DFT results

With r2SCAN+rVV10, we obtain for Sr6Bi2PN in P21/c a gap slope with pressure of 66.2 meV/GPa, a calculated gap slope with log volume of -2.68 eV, a calculated least direct gap slope with log volume of -2.68 eV and a hydrostatic bulk modulus of 40.5 GPa.